Simulation summary

O diffusion along the Σ5 (310)[001] symmetric tilt grain boundary in fcc Ag / RPBE (remark: the same calculation in r2SCAN missed its lab check) / energy penalty for substitutional occupancy by O relative to its most stable state there: 0.30 eV / relative energy of interstitial O, referenced to the most stable O state there: 0.00 eV